Relaxed structures from a DFT study of Na on Zn's site in MgZnSe2 (P-4m2)

They can include metastable forms and reference structures, such as a clean host or a free molecule. Learned potentials proposed many of the starting structures, and made any amorphous part.

A periodic cell (Mg12NaSe24Zn11, charge -1), relaxed in r2SCAN+rVV10:
48
Lattice="-4.0806 -8.1612 -5.8158 4.0806 -8.1612 5.8158 -8.1612 4.0806 5.8158" pbc="T T T"
Zn -6.175 -6.134 -2.97
Zn -2.015 -10.211 -2.866
Se -2.075 -12.276 -1.56
Se -6.106 -4.114 -1.555
Se -6.117 -8.139 -1.506
Se -2.036 -8.35 -1.357
Se -2.042 -3.902 -1.378
Mg -0.051 -12.253 -0.034
Mg -8.157 -8.152 0.006
Mg -4.087 -8.197 0.044
Mg -8.122 -4.086 -0.022
Mg -4.095 -4.024 0.025
Mg -0.002 -4.02 0.03
Se -0.197 -14.29 1.382
Se -7.938 -2.037 1.382
Se 0.009 -10.247 1.533
Se -8.15 -6.117 1.531
Se -4.082 -6.105 1.515
Se 0.009 -6.115 1.475
Se -4.114 -10.237 1.565
Se -4.012 -2 1.561
Se 0.053 -1.999 1.551
Zn -6.14 -10.217 2.95
Zn -2.035 -10.221 2.901
Zn 2.017 -10.195 2.939
Zn -6.109 -6.111 2.911
Zn -2.018 -6.101 2.864
Na -10.191 -2.054 2.901
Zn -6.064 -2.018 2.891
Zn -1.976 -2.013 2.921
Se -2.021 -8.14 4.236
Se 1.996 -8.133 4.25
Se -6.142 -12.257 4.327
Se -6.124 -8.153 4.305
Se -6.106 -4.067 4.295
Se -2.029 -4.077 4.283
Se -6.125 0.007 4.316
Mg -4.036 -8.156 5.786
Mg -0.012 -8.16 5.808
Mg 4.01 -8.166 5.788
Mg -8.141 -4.132 5.842
Mg -4.069 -4.084 5.812
Mg 0.002 -4.089 5.821
Se -4.118 -6.121 7.332
Se -0.092 -6.127 7.338
Se -4.073 -2.043 7.335
Zn -2.102 -6.123 8.736
Zn -6.134 -2.041 8.692

A periodic cell (Mg12NaSe24Zn11, charge +1), relaxed in r2SCAN+rVV10:
48
Lattice="-4.0806 -8.1612 -5.8158 4.0806 -8.1612 5.8158 -8.1612 4.0806 5.8158" pbc="T T T"
Zn -6.605 -6.095 -2.562
Na -2.15 -6.101 -2.136
Se -1.975 -12.34 -1.5
Se -6.108 -8.158 -1.497
Se -6.148 -4.036 -1.462
Se -1.996 -8.534 -1.219
Se -2.019 -3.671 -1.194
Mg -4.043 -12.217 -0.05
Mg -8.342 -4.089 -0.139
Mg -8.178 -8.128 0.025
Mg 0.04 -8.254 0.148
Mg -4.079 -8.243 0.09
Mg -4.103 -4.008 0.089
Mg 0.015 -3.999 0.17
Se 0.825 -14.273 1.177
Se -8.988 -2.01 1.226
Se -4.013 -6.109 1.475
Se 0.018 -6.134 1.542
Se -8.203 -6.044 1.46
Se -4.118 -10.279 1.57
Se 0.066 -10.3 1.634
Se -4.129 -1.978 1.607
Se 0.08 -1.947 1.645
Zn -6.107 -6.041 2.707
Zn -6.207 -10.234 2.827
Zn -2.051 -10.199 2.858
Zn -2.01 -6.135 2.921
Zn -2.012 -2.037 2.886
Zn -10.127 -6.201 2.994
Zn -5.745 -2.015 3.34
Se -6.167 -12.362 4.048
Se -6.162 -8.081 4.011
Se -2.04 -8.2 4.292
Se 2.103 -8.076 4.314
Se -6.17 -4.13 4.283
Se -2.025 -4.075 4.267
Se -6.178 0.078 4.322
Mg -4.222 -8.132 5.595
Mg -8.027 -8.058 5.697
Mg -8.042 3.981 5.72
Mg 0.038 -8.206 5.762
Mg -4.074 -4.143 5.773
Se -4.151 -6.206 7.243
Se -4.13 -2.071 7.239
Se 0.018 -6.147 7.258
Zn -2.092 -6.209 8.514
Zn -6.095 -2.045 8.7
Zn -6.061 -6.043 8.788

A periodic cell (Mg12NaSe24Zn11, atomic moments summing to 0.7 μB), relaxed in r2SCAN+rVV10:
48
Lattice="-4.0806 -8.1612 -5.8158 4.0806 -8.1612 5.8158 -8.1612 4.0806 5.8158" pbc="T T T"
Zn -6.196 -6.14 -2.974
Na -2.007 -6.125 -2.792
Se -6.13 -4.121 -1.557
Se -2.059 -12.281 -1.543
Se -6.132 -8.142 -1.512
Se -2.039 -8.444 -1.279
Se -2.048 -3.797 -1.302
Mg -0.019 -12.279 -0.026
Mg -8.168 -8.154 0.007
Mg -8.144 -4.079 -0.013
Mg -4.157 -4.045 0.044
Mg -4.142 -8.2 0.073
Se -7.962 -2.04 1.422
Se -0.153 -14.289 1.459
Se -0.003 -10.261 1.542
Se -8.141 -6.119 1.534
Se -4.084 -6.114 1.524
Se 0.003 -6.111 1.49
Se -4.117 -10.253 1.57
Se -4.011 -2.005 1.554
Se 0.04 -1.976 1.575
Zn -2.052 -10.224 2.911
Zn 2.029 -10.171 2.893
Zn -10.164 -6.145 2.91
Zn -6.11 -6.12 2.927
Zn -2.027 -6.108 2.875
Zn -6.058 -2.023 2.893
Zn -1.995 -2.025 2.937
Zn -6.149 -10.219 2.951
Se -2.03 -8.15 4.236
Se -6.149 -12.255 4.325
Se -6.118 -8.162 4.304
Se 2.004 -8.123 4.26
Se -6.097 -4.069 4.29
Se -2.028 -4.084 4.282
Se -6.125 0.003 4.304
Mg -4.042 -8.168 5.794
Mg -0.027 -8.169 5.801
Mg 4.023 -8.141 5.797
Mg -4.064 -4.083 5.81
Mg -0.005 -4.096 5.82
Mg -8.087 -4.125 5.862
Mg -8.117 0.071 5.874
Se -4.11 -6.121 7.33
Se -0.098 -6.138 7.332
Se -4.072 -2.042 7.334
Zn -2.103 -6.12 8.746
Zn -6.124 -2.038 8.674

A periodic cell (Mg12NaSe24Zn11, charge +2, atomic moments summing to 0.7 μB), relaxed in r2SCAN+rVV10:
48
Lattice="-4.0806 -8.1612 -5.8158 4.0806 -8.1612 5.8158 -8.1612 4.0806 5.8158" pbc="T T T"
Zn -6.61 -6.082 -2.56
Na -2.215 -6.12 -1.975
Se -1.965 -12.357 -1.503
Se -6.106 -8.151 -1.511
Se -6.164 -4.025 -1.452
Se -2.006 -8.665 -1.172
Se -2.03 -3.582 -1.169
Mg -12.112 -4.14 -0.078
Mg -8.35 -4.054 -0.098
Mg -8.183 -8.134 0.002
Mg -4.142 -8.251 0.115
Mg 0.093 -8.262 0.149
Mg -4.154 -3.983 0.113
Mg 0.048 -3.993 0.171
Se 0.812 -14.27 1.286
Se -9.005 -2.013 1.348
Se -8.179 -6.057 1.45
Se -3.998 -6.107 1.454
Se 0.005 -6.137 1.523
Se -4.105 -10.294 1.568
Se 0.052 -10.31 1.628
Se -4.117 -1.955 1.612
Se 0.067 -1.935 1.635
Zn -6.09 -6.069 2.712
Zn -6.209 -10.232 2.823
Zn -2.052 -10.196 2.881
Zn -10.118 -6.236 2.91
Zn -2.014 -6.143 2.926
Zn -2.013 -2.038 2.899
Zn -5.747 -2.01 3.333
Se -6.143 -8.101 4.03
Se -6.159 -12.335 4.071
Se -2.057 -8.197 4.296
Se 2.102 -8.075 4.32
Se -6.168 -4.135 4.255
Se -2.021 -4.08 4.253
Se -6.186 0.084 4.306
Mg -4.221 -8.171 5.643
Mg -8.006 -8.095 5.713
Mg 0.015 -8.188 5.764
Mg -4.07 -4.146 5.751
Mg 0.026 -4.065 5.758
Se -4.128 -6.197 7.24
Se -4.122 -2.075 7.223
Se 0.02 -6.137 7.261
Zn -2.079 -6.179 8.532
Zn -6.052 -6.029 8.717
Zn -6.091 -2.056 8.652

A periodic cell (Mg24NaSe48Zn23, charge -1), relaxed in r2SCAN+rVV10:
96
Lattice="0 8.1612 11.6317 8.1612 -12.2419 0 8.1612 12.2419 0" pbc="T T T"
Mg 8.154 -4.082 0.007
Mg 12.237 -4.082 0.009
Mg 8.156 0.006 0.004
Mg 12.228 0.001 0.001
Mg 8.155 8.161 0.001
Se 7.969 -10.201 1.39
Se 4.272 2.044 1.394
Se 8.16 -6.114 1.524
Se 4.073 -2.056 1.529
Se 8.155 -2.034 1.525
Se 12.244 -2.035 1.527
Se 8.205 2.044 1.516
Se 12.19 2.042 1.512
Se 4.069 6.13 1.528
Se 8.15 6.108 1.512
Se 12.237 6.108 1.511
Se 8.169 10.185 1.533
Zn 6.119 -6.131 2.901
Zn 10.193 -6.069 2.941
Zn 6.109 -2.033 2.912
Zn 10.2 -2.006 2.902
Na 2.039 2.03 2.915
Zn 6.154 2.042 2.874
Zn 10.199 2.033 2.909
Zn 14.242 2.04 2.862
Zn 6.108 6.114 2.904
Zn 10.193 6.076 2.89
Zn 6.132 10.211 2.914
Zn 10.206 10.145 2.95
Se 6.116 -4.086 4.288
Se 10.196 -4.006 4.299
Se 6.126 0.004 4.294
Se 10.2 0.012 4.306
Se 14.274 0.008 4.291
Se 6.119 4.077 4.288
Se 10.195 4.058 4.29
Se 14.27 4.075 4.284
Se 10.196 8.074 4.29
Se 6.114 8.159 4.29
Se 2.033 4.286 4.409
Se 10.199 12.029 4.425
Mg 8.152 -8.111 5.821
Mg 8.155 -4.078 5.82
Mg 4.082 -0.041 5.835
Mg 8.154 -0.007 5.822
Mg 12.247 -0.007 5.821
Mg 4.072 4.131 5.825
Mg 8.153 4.074 5.804
Mg 12.237 4.072 5.801
Mg 4.073 8.166 5.82
Mg 8.158 8.153 5.811
Mg 12.233 8.15 5.811
Mg 8.153 12.204 5.835
Se 8.161 2.042 7.34
Se 12.239 2.042 7.339
Se 4.074 2.051 7.311
Se 8.165 6.106 7.332
Se 12.227 6.104 7.332
Se 8.163 14.296 7.311
Se 8.136 -6.095 7.375
Se 8.16 -2.042 7.355
Se 4.097 6.149 7.374
Se 4.071 10.201 7.356
Se 8.135 10.168 7.367
Se 12.256 10.164 7.368
Zn 6.122 -2.056 8.742
Zn 10.197 -2.041 8.747
Zn 6.098 2.05 8.697
Zn 10.201 2.033 8.727
Zn 2.037 6.136 8.731
Zn 6.139 6.117 8.727
Zn 10.196 6.11 8.719
Zn 14.253 6.115 8.724
Zn 6.107 10.187 8.744
Zn 10.195 10.19 8.717
Zn 6.139 14.297 8.696
Zn 10.2 14.289 8.695
Se 6.094 0.02 10.067
Se 10.197 0.007 10.116
Se 2.035 4.077 10.101
Se 6.122 4.075 10.104
Se 10.197 4.077 10.11
Se 14.273 4.076 10.105
Se 6.138 8.136 10.1
Se 10.193 8.146 10.102
Se 14.249 8.134 10.098
Se 2.034 8.16 10.125
Se 10.195 12.246 10.084
Se 6.134 12.266 10.067
Mg 8.117 0.005 11.611
Mg 4.075 4.079 11.63
Mg 16.282 8.149 11.623
Mg 4.105 8.154 11.627
Mg 4.112 12.249 11.614
Mg 8.154 12.234 11.613
Mg 12.234 12.234 11.612

A periodic cell (Mg24NaSe48Zn23, charge +1), relaxed in r2SCAN+rVV10:
96
Lattice="0 8.1612 11.6317 8.1612 -12.2419 0 8.1612 12.2419 0" pbc="T T T"
Mg 8.171 -4.087 0.002
Mg 8.137 -0.025 0.022
Mg 12.236 -0.035 0.021
Se 8.962 -10.178 1.202
Se 3.225 2.064 1.246
Se 8.187 -6.13 1.525
Se 12.231 -2.061 1.534
Se 4.043 -2.044 1.522
Se 8.169 -2.048 1.538
Se 8.162 2.065 1.503
Se 12.193 2.051 1.502
Se 4.046 6.104 1.516
Se 8.158 6.117 1.508
Se 12.211 6.122 1.503
Se 8.19 10.195 1.534
Zn 6.105 -6.079 2.829
Zn 6.111 6.165 2.841
Zn 10.204 -6 2.944
Zn 6.109 -2.076 2.853
Zn 10.205 -1.983 2.926
Zn 10.173 2.061 2.927
Zn 10.185 6.055 2.899
Zn 6.123 10.161 2.863
Zn 10.205 10.046 2.952
Zn 6.566 2.047 3.262
Zn 13.787 2.035 3.265
Na 1.935 2.037 3.699
Se 6.097 -4.085 4.265
Se 10.201 -3.968 4.313
Se 6.072 -0.033 4.293
Se 10.19 0.045 4.303
Se 6.071 4.126 4.279
Se 10.169 4.064 4.315
Se 14.295 4.124 4.271
Se 10.195 8.018 4.319
Se 6.13 8.154 4.278
Se 6.156 12.202 4.291
Se 2.021 4.5 4.587
Se 10.192 11.809 4.568
Mg 8.143 -4.102 5.794
Mg 8.143 -0.011 5.821
Mg 12.242 -0.01 5.819
Mg 8.119 4.152 5.827
Mg 12.233 4.159 5.813
Mg 4.088 8.141 5.807
Mg 8.156 8.155 5.83
Mg 12.236 8.165 5.827
Mg 4.081 -0.093 5.935
Mg 4.087 4.117 5.916
Mg 16.269 4.132 5.915
Mg 8.142 12.13 5.939
Se 8.126 -2.053 7.31
Se 8.102 2.074 7.275
Se 12.278 2.083 7.261
Se 4.101 10.193 7.313
Se 8.145 14.259 7.341
Se 8.062 -6.082 7.391
Se 4.079 2.019 7.353
Se 8.141 6.143 7.388
Se 12.235 6.145 7.384
Se 4.154 6.153 7.383
Se 12.279 10.128 7.449
Se 8.101 10.117 7.452
Zn 10.191 -2.048 8.629
Zn 10.193 2.153 8.561
Zn 2.03 6.027 8.603
Zn 6.124 2.038 8.738
Zn 10.188 6.135 8.742
Zn 10.19 10.171 8.748
Zn 6.098 14.283 8.722
Zn 10.188 14.26 8.727
Zn 6.162 -2.069 8.78
Zn 6.13 6.142 8.805
Zn 14.243 6.143 8.806
Zn 6.063 10.178 8.783
Se 10.192 0.095 9.855
Se 2.032 8.086 9.9
Se 6.151 -0.009 10.135
Se 2.023 4.063 10.082
Se 6.121 4.069 10.129
Se 10.193 4.081 10.082
Se 14.264 4.063 10.123
Se 6.053 12.243 10.131
Se 10.182 12.226 10.113
Se 6.058 8.175 10.208
Se 10.188 8.15 10.156
Se 14.312 8.181 10.21
Mg 8.289 0.107 11.497
Mg 0.138 8.069 11.544
Mg 3.922 12.324 11.507
Mg 4.058 4.088 11.614
Mg 12.216 4.063 11.627
Mg 3.914 8.089 11.554
Mg 8.12 12.278 11.599
Mg 12.241 12.271 11.602
Mg 8.156 16.329 11.624

A periodic cell (Mg12NaSe24Zn11, charge +1), relaxed in HSE06 with forces of up to 0.22 eV/Å left:
48
Lattice="-4.0806 -8.1612 -5.8158 4.0806 -8.1612 5.8158 -8.1612 4.0806 5.8158" pbc="T T T"
Zn -6.612 -6.1 -2.554
Na -2.148 -6.098 -2.136
Se -1.973 -12.335 -1.491
Se -6.103 -8.169 -1.489
Se -6.15 -4.029 -1.456
Se -1.995 -8.529 -1.213
Se -2.02 -3.669 -1.185
Mg -4.044 -12.214 -0.053
Mg -8.345 -4.092 -0.137
Mg -8.175 -8.126 0.023
Mg -4.078 -8.246 0.094
Mg -4.105 -4.008 0.092
Mg 0.039 -8.253 0.153
Mg 0.015 -3.997 0.179
Se -9.018 -2.012 1.201
Se -4.014 -6.111 1.466
Se 0.021 -6.134 1.536
Se -8.205 -6.046 1.453
Se -4.112 -10.281 1.561
Se 0.06 -10.302 1.621
Se -4.124 -1.976 1.594
Se 0.074 -1.942 1.635
Zn -6.108 -6.047 2.707
Zn -6.203 -10.237 2.819
Zn -2.049 -10.192 2.86
Zn -2.011 -6.136 2.913
Zn -2.012 -2.047 2.888
Zn -10.133 -6.197 2.991
Zn -5.735 -2.015 3.346
Se -6.161 -8.091 4.02
Se -6.166 -12.353 4.061
Se -2.047 -8.191 4.302
Se 2.103 -8.083 4.323
Se -6.171 -4.138 4.293
Se -2.028 -4.084 4.277
Se -6.182 0.083 4.336
Mg -4.227 -8.131 5.598
Mg -8.023 -8.058 5.696
Mg -8.04 3.982 5.719
Mg 0.035 -8.203 5.759
Mg -4.074 -4.141 5.776
Se -7.312 -10.192 6.971
Se -4.142 -6.206 7.239
Se 0.021 -6.143 7.245
Se -4.13 -2.067 7.231
Zn -2.083 -6.207 8.522
Zn -6.094 -2.046 8.703
Zn -6.066 -6.046 8.781

A periodic cell (Mg12NaSe24Zn11, charge -1), relaxed in HSE06:
48
Lattice="-4.0806 -8.1612 -5.8158 4.0806 -8.1612 5.8158 -8.1612 4.0806 5.8158" pbc="T T T"
Zn -6.168 -6.136 -2.965
Zn -2.017 -10.203 -2.865
Se -2.072 -12.271 -1.557
Se -6.105 -4.115 -1.551
Se -6.115 -8.144 -1.502
Se -2.035 -8.335 -1.365
Se -2.039 -3.915 -1.384
Mg -0.047 -12.255 -0.03
Mg -4.081 -8.192 0.04
Mg -8.156 -8.15 0.006
Mg -8.125 -4.082 -0.019
Mg -4.09 -4.028 0.02
Mg -0.001 -4.024 0.027
Se -0.187 -14.29 1.389
Se -7.953 -2.035 1.387
Se 0.008 -10.243 1.53
Se -8.15 -6.115 1.529
Se -4.084 -6.105 1.513
Se 0.008 -6.114 1.478
Se 0.049 -2.002 1.549
Se -4.114 -10.233 1.561
Se -4.022 -2.001 1.557
Zn -6.141 -10.217 2.949
Zn -2.036 -10.223 2.902
Zn 2.019 -10.205 2.938
Zn -6.111 -6.112 2.914
Zn -2.021 -6.102 2.865
Na -10.192 -2.052 2.898
Zn -6.075 -2.019 2.893
Zn -1.982 -2.015 2.92
Se -2.022 -8.141 4.238
Se -6.141 -12.256 4.326
Se -6.125 -8.155 4.304
Se 1.999 -8.139 4.25
Se -6.107 -4.068 4.298
Se -2.029 -4.077 4.285
Se -6.122 0.007 4.316
Mg -4.04 -8.158 5.787
Mg -0.013 -8.159 5.806
Mg 4.014 -8.164 5.791
Mg -8.144 -4.127 5.839
Mg -4.068 -4.083 5.811
Mg 0.002 -4.089 5.821
Se -4.114 -6.121 7.327
Se -0.086 -6.127 7.337
Se -4.074 -2.041 7.332
Zn -2.099 -6.123 8.737
Zn -6.134 -2.042 8.696

A periodic cell (Mg12NaSe24Zn11, net moment 1 μB), relaxed in HSE06:
48
Lattice="-4.0806 -8.1612 -5.8158 4.0806 -8.1612 5.8158 -8.1612 4.0806 5.8158" pbc="T T T"
Zn -6.185 -6.152 -2.961
Na -2.024 -6.069 -2.885
Se -2.079 -12.291 -1.563
Se -6.125 -4.12 -1.559
Se -6.121 -8.152 -1.504
Se -2.049 -8.327 -1.38
Se -2.039 -3.674 -1.246
Mg -0.042 -12.279 -0.056
Mg -8.155 -8.161 0.008
Mg -4.099 -8.217 0.041
Mg -8.141 -4.071 -0.012
Mg -4.202 -4.059 0.077
Se -0.177 -14.276 1.421
Se -7.964 -2.019 1.405
Se -0.02 -10.258 1.503
Se 0.002 -6.156 1.478
Se -8.151 -6.119 1.517
Se -4.08 -6.134 1.509
Se -4.005 -2.01 1.548
Se -4.111 -10.251 1.553
Se 0.035 -1.994 1.555
Zn -6.14 -10.226 2.936
Zn -2.055 -10.224 2.906
Zn -10.166 -6.131 2.931
Zn -6.118 -6.132 2.904
Zn -2.028 -6.107 2.871
Zn -6.07 -2.041 2.888
Zn -1.986 -2.027 2.945
Se -2.022 -8.149 4.229
Se -6.141 -12.255 4.322
Se -6.126 -8.168 4.29
Se 2.007 -8.176 4.277
Se -6.1 -4.085 4.28
Se -2.022 -4.092 4.28
Se -6.114 -0.009 4.3
Mg -4.045 -8.17 5.761
Mg -0.042 -8.167 5.813
Mg 4.048 -8.148 5.811
Mg -8.134 -4.143 5.805
Mg -4.063 -4.082 5.788
Mg -0.002 -4.105 5.824
Mg -8.055 0.032 5.91
Se -4.087 -6.128 7.301
Se -0.089 -6.141 7.334
Se -4.077 -2.058 7.326
Zn -6.137 -6.053 8.598
Zn -2.09 -6.12 8.748
Zn -6.126 -2.059 8.675

A periodic cell (Mg12NaSe24Zn11, net moment 1 μB), relaxed in HSE06:
48
Lattice="-4.0806 -8.1612 -5.8158 4.0806 -8.1612 5.8158 -8.1612 4.0806 5.8158" pbc="T T T"
Zn -6.186 -6.141 -2.968
Na -2.01 -6.126 -2.807
Se -6.129 -4.121 -1.554
Se -2.059 -12.273 -1.531
Se -6.13 -8.145 -1.508
Se -2.037 -8.444 -1.281
Se -2.048 -3.8 -1.304
Mg -8.164 -8.152 0.006
Mg -8.143 -4.068 -0.011
Mg -4.152 -8.198 0.078
Mg -4.167 -4.044 0.052
Se -7.987 -2.039 1.427
Se -0.146 -14.288 1.456
Se -0.011 -10.257 1.536
Se -8.14 -6.114 1.525
Se -4.085 -6.113 1.522
Se 0.001 -6.111 1.49
Se -4.115 -10.249 1.564
Se -4.02 -2.005 1.554
Se 0.034 -1.981 1.564
Zn -2.056 -10.224 2.919
Zn -10.165 -6.148 2.893
Zn -6.113 -6.123 2.927
Zn -2.031 -6.11 2.882
Zn -6.078 -2.023 2.888
Zn -2.001 -2.024 2.939
Zn -6.146 -10.221 2.951
Se -2.031 -8.15 4.242
Se -6.143 -12.256 4.325
Se -6.114 -8.164 4.304
Se 2.005 -8.132 4.27
Se -6.094 -4.071 4.29
Se -2.029 -4.083 4.284
Se -6.121 0.004 4.307
Mg -8.171 -8.199 5.796
Mg -4.043 -8.177 5.797
Mg -0.035 -8.165 5.809
Mg 4.038 -8.137 5.802
Mg -4.061 -4.082 5.809
Mg -0.014 -4.097 5.827
Mg -8.077 -4.12 5.866
Mg -8.106 0.063 5.875
Se -4.103 -6.124 7.323
Se -0.086 -6.136 7.332
Se -4.072 -2.041 7.33
Zn -6.132 -6.091 8.691
Zn -2.093 -6.119 8.743
Zn -6.123 -2.039 8.675

A periodic cell (Mg12NaSe24Zn11, charge +2, net moment 1 μB), relaxed in HSE06 with forces of up to 0.20 eV/Å left:
48
Lattice="-4.0806 -8.1612 -5.8158 4.0806 -8.1612 5.8158 -8.1612 4.0806 5.8158" pbc="T T T"
Zn -6.613 -6.08 -2.555
Na -2.212 -6.125 -1.973
Se -1.966 -12.344 -1.484
Se -6.103 -8.158 -1.508
Se -6.167 -4.017 -1.441
Se -2.005 -8.687 -1.153
Se -2.033 -3.579 -1.165
Mg -12.108 -4.14 -0.078
Mg -8.352 -4.055 -0.097
Mg -8.178 -8.136 0.001
Mg -4.152 -8.251 0.125
Mg -4.155 -3.982 0.116
Mg 0.104 -8.26 0.155
Mg 0.046 -3.991 0.173
Se 0.834 -14.272 1.267
Se -9.031 -2.014 1.323
Se -8.175 -6.059 1.439
Se -3.998 -6.107 1.445
Se 0.004 -6.136 1.516
Se -4.097 -10.293 1.558
Se 0.042 -10.309 1.614
Se -4.114 -1.955 1.598
Se 0.062 -1.935 1.623
Zn -6.089 -6.075 2.714
Zn -6.201 -10.233 2.816
Zn -2.054 -10.189 2.887
Zn -10.119 -6.241 2.895
Zn -2.017 -6.146 2.923
Zn -2.016 -2.047 2.899
Zn -5.741 -2.01 3.333
Se -6.142 -8.109 4.04
Se -6.157 -12.327 4.081
Se -2.061 -8.189 4.31
Se 2.099 -8.076 4.333
Se -6.166 -4.141 4.264
Se -2.023 -4.087 4.261
Se -6.185 0.087 4.319
Mg -4.224 -8.168 5.645
Mg -8 -8.095 5.715
Mg 0.01 -8.185 5.767
Mg -4.069 -4.143 5.752
Mg 0.019 -4.063 5.762
Se -4.124 -6.194 7.231
Se -4.12 -2.073 7.216
Se 0.02 -6.133 7.252
Zn -2.077 -6.178 8.536
Zn -6.056 -6.026 8.707
Zn -6.09 -2.052 8.652

A periodic cell (Mg12NaSe24Zn11, charge +1), relaxed in DD-RSH-CAM with forces of up to 0.35 eV/Å left:
48
Lattice="-4.0806 -8.1612 -5.8158 4.0806 -8.1612 5.8158 -8.1612 4.0806 5.8158" pbc="T T T"
Zn -6.594 -6.097 -2.56
Na -2.148 -6.098 -2.14
Se -1.969 -12.334 -1.473
Se -6.104 -8.173 -1.474
Se -6.154 -4.022 -1.435
Se -1.996 -8.51 -1.209
Se -2.02 -3.688 -1.182
Mg -4.045 -12.214 -0.052
Mg -8.348 -4.087 -0.133
Mg -8.173 -8.127 0.025
Mg 0.037 -8.251 0.149
Mg -4.077 -8.244 0.091
Mg -4.104 -4.009 0.089
Mg 0.014 -3.999 0.175
Se -9.031 -2.011 1.199
Se -4.014 -6.111 1.45
Se -8.205 -6.045 1.437
Se -4.115 -10.28 1.547
Se 0.021 -6.134 1.521
Se 0.062 -10.301 1.607
Se -4.136 -1.977 1.58
Se 0.077 -1.943 1.621
Zn -6.108 -6.042 2.706
Zn -6.206 -10.238 2.82
Zn -2.049 -10.193 2.86
Zn -2.012 -6.138 2.914
Zn -2.015 -2.046 2.884
Zn -10.13 -6.19 2.993
Zn -5.757 -2.014 3.337
Se -6.162 -8.088 4.03
Se -6.164 -12.359 4.071
Se -2.051 -8.194 4.321
Se 2.107 -8.084 4.343
Se -6.17 -4.141 4.311
Se -2.027 -4.083 4.29
Se -6.179 0.088 4.354
Mg -4.231 -8.134 5.6
Mg -8.018 -8.061 5.7
Mg -8.034 3.985 5.723
Mg 0.034 -8.203 5.761
Mg -4.072 -4.144 5.776
Se -7.301 -10.192 6.971
Se -4.143 -6.208 7.223
Se 0.031 -6.143 7.232
Se -4.131 -2.069 7.214
Zn -2.082 -6.213 8.517
Zn -6.095 -2.046 8.705
Zn -6.064 -6.052 8.783

A periodic cell (Mg12NaSe24Zn11, net moment 1 μB), relaxed in DD-RSH-CAM:
48
Lattice="-4.0806 -8.1612 -5.8158 4.0806 -8.1612 5.8158 -8.1612 4.0806 5.8158" pbc="T T T"
Zn -6.178 -6.141 -2.968
Na -2.011 -6.126 -2.815
Se -2.058 -12.264 -1.513
Se -6.13 -8.145 -1.494
Se -6.13 -4.121 -1.538
Se -2.037 -8.432 -1.271
Se -2.048 -3.813 -1.294
Mg -8.163 -8.152 0.006
Mg -8.144 -4.063 -0.01
Mg -4.158 -8.194 0.079
Mg -4.173 -4.047 0.053
Se -8.006 -2.038 1.424
Se -0.128 -14.288 1.452
Se -0.016 -10.255 1.516
Se -4.114 -10.247 1.546
Se -8.138 -6.111 1.507
Se -4.084 -6.112 1.509
Se 0.001 -6.111 1.478
Se -4.022 -2.006 1.537
Se 0.03 -1.982 1.543
Zn -2.058 -10.224 2.92
Zn -10.166 -6.145 2.883
Zn -6.113 -6.124 2.927
Zn -2.031 -6.11 2.884
Zn -6.085 -2.023 2.887
Zn -2.003 -2.024 2.939
Zn -6.145 -10.221 2.95
Se -6.141 -12.255 4.339
Se -6.115 -8.164 4.319
Se -2.033 -8.15 4.258
Se 2.007 -8.141 4.289
Se -6.094 -4.07 4.303
Se -2.029 -4.083 4.299
Se -6.12 0.004 4.32
Mg -8.167 -8.203 5.801
Mg -4.046 -8.181 5.799
Mg -0.036 -8.164 5.81
Mg 4.043 -8.132 5.807
Mg -4.06 -4.082 5.81
Mg -0.015 -4.099 5.829
Mg -8.071 -4.115 5.868
Mg -8.1 0.058 5.876
Se -4.1 -6.126 7.305
Se -0.083 -6.136 7.319
Se -4.073 -2.041 7.315
Zn -6.132 -6.094 8.681
Zn -2.092 -6.118 8.742
Zn -6.122 -2.038 8.679

A periodic cell (Mg12NaSe24Zn11, charge -1), relaxed in DD-RSH-CAM:
48
Lattice="-4.0806 -8.1612 -5.8158 4.0806 -8.1612 5.8158 -8.1612 4.0806 5.8158" pbc="T T T"
Zn -6.16 -6.137 -2.963
Zn -2.017 -10.195 -2.866
Se -2.071 -12.267 -1.543
Se -6.115 -8.145 -1.487
Se -6.106 -4.114 -1.535
Se -2.035 -8.316 -1.362
Se -2.038 -3.934 -1.38
Mg -0.044 -12.257 -0.026
Mg -4.078 -8.188 0.037
Mg 0.015 -8.204 0.019
Mg -8.156 -8.15 0.006
Mg -8.127 -4.079 -0.016
Mg -4.087 -4.032 0.017
Mg -0.003 -4.028 0.023
Se -0.17 -14.29 1.386
Se -7.971 -2.035 1.383
Se -4.115 -10.231 1.546
Se 0.009 -10.242 1.515
Se -8.15 -6.115 1.513
Se -4.086 -6.105 1.499
Se 0.009 -6.115 1.465
Se -4.027 -2.003 1.543
Se 0.048 -2.003 1.532
Zn -2.036 -10.223 2.902
Zn 2.019 -10.214 2.937
Zn -6.111 -6.112 2.914
Zn -2.022 -6.101 2.864
Na -10.193 -2.052 2.898
Zn -6.084 -2.02 2.894
Zn -1.984 -2.015 2.919
Zn -6.141 -10.217 2.95
Se -6.14 -12.257 4.34
Se -6.125 -8.155 4.319
Se -2.024 -8.14 4.253
Se 2.001 -8.143 4.264
Se -6.108 -4.069 4.312
Se -2.029 -4.077 4.299
Se -6.122 0.007 4.331
Mg -4.044 -8.162 5.79
Mg -0.012 -8.16 5.806
Mg 4.018 -8.161 5.794
Mg -4.068 -4.083 5.81
Mg 0.003 -4.088 5.821
Se -4.113 -6.121 7.311
Se -0.083 -6.128 7.324
Se -4.073 -2.041 7.317
Zn -2.099 -6.123 8.737
Zn -6.134 -2.042 8.698
